With PBE, we obtain for the (010) surface of VMo4 (space group Fmmm) (6.7 Å film) a work function of 4.70 eV. Calculations on the (100) surface of ZrPtSi2 (space group Pmn21) (4.1 Å film) with r²SCAN yield a work function of 4.46 eV. With PBEsol, we obtain for Ga2AlSb3(010) (space group Imm2) (6.5 Å film) a work function of 4.84 eV. Calculations on Pd4Se(001) (space group P-42_1c) (11.3 Å film) with PBEsol yield a work function of 4.82 eV.